DFT results

Ru_W substitutional defect at the (114) symmetric [1-10]-tilt grain boundary in C11b WSi2, one solute atom per 0.82 nm²
functional: r²SCAN
remark: not checked against measurements
min E_seg vs. substitutional solute in bulk WSi2 (E_seg < 0: segregation favored): -1.36 eV